Computed values

r2SCAN run on Co8Ta [I4/mmm] finished: density of states within about 0.2 eV of the Fermi level = 0.939 states/eV per atom, spin polarisation near the Fermi level = -74.14 %, largest spin moment on one atom = 1.600 μB
rVV10 run on C2H12Ga2N2 [P21/c], at 2 GPa (remark: doubtful) finished: electron effective mass = 1.54 m_e